Simulation summary

Ba2GaNbO6 [I4/mmm], keeping the Sr2GaNbO6 lattice by DD-RSH-CAM+SOC → calculated smallest direct gap 6.231 eV
ordered Mg0.6Zn0.4Te [I-4m2], uniaxially strained by +0.75% along [001] by HSE12s → calculated band gap 2.66 eV
CHf3N3Zr [Pm-3m], biaxially strained by +1.6% in the (110) plane, cell otherwise fixed by r2SCAN (remark: without LO-TO splitting) → top optical phonon 550 cm-1
MgCaRh2Ge2 [P4mm] by r2SCAN → phonon-limited resistivity at 300 K 42.3 μΩ cm
BaLu2Se4 [Fd-3m] by r2SCAN → mean electron mass 0.51 m_e
CsK2P2RbZn [R3m] by PBEsol → elastic constant C13 9.31 GPa, elastic constant C33 36.53 GPa, elastic constant C44 3.93 GPa, Poisson's ratio (Hill average) 0.318, longitudinal speed of sound in a polycrystal 3.061 km/s, transverse speed of sound in a polycrystal 1.580 km/s
HfPtSi [P-62m] by PBEsol → bulk modulus 205 GPa
CdMgSSe2Zn [Cc] by PBEsol → volume 24.3 Å³/atom
ordered W0.5Mo0.5Ru [P4/mmm] by PBEsol → density of states within about 0.2 eV of the Fermi level 1.014 states/eV per atom, mean Fermi velocity 5.244 10⁵ m/s, shear modulus (Hill average) 131.0 GPa, Young's modulus (Hill average) 345.5 GPa, elastic constant C11 542.6 GPa, elastic constant C12 141.6 GPa
BCuS2 [I-42d] by r2SCAN → shear modulus (Hill average) 69.19 GPa, Young's modulus (Hill average) 174.7 GPa, elastic constant C11 187.7 GPa, elastic constant C12 87.78 GPa, elastic constant C13 93.22 GPa, elastic constant C33 179.1 GPa
PbSnAs2 [I-42d], on the lattice of CdSnAs2 by r2SCAN → density of states within about 0.2 eV of the Fermi level 0.284 states/eV per atom
BaMg3O4 [Cmmm] by BEEF-vdW → volume 12.8 Å³/atom